Calculated properties

According to vdW-DF3-opt1, the point defect Co_Ir in tetragonal La2IrPd (P4/mmm) (1 in 8) has a density of states within about 0.4 eV of the Fermi energy of 0.635 states/eV per atom.